Computed values

Within r2SCAN meta-GGA, Y3Rh9Si2Sb3 [P-62m] is found to have a theoretical energy gap including spin-orbit interaction of 0.00 eV.
LaYGeS [R3m] was studied in r²SCAN+rVV10, where its La-5d N(E_F) per eV per La atom equals 0.21, its La-4f N(E_F) per eV per La atom equals 0.047, its Y-4d N(E_F) per eV per Y atom equals 0.19, its Ge-4s N(E_F) per eV per Ge atom equals 0.001, its Ge-4p N(E_F) per eV per Ge atom equals 0.35 and its S-3p N(E_F) per eV per S atom equals 0.048.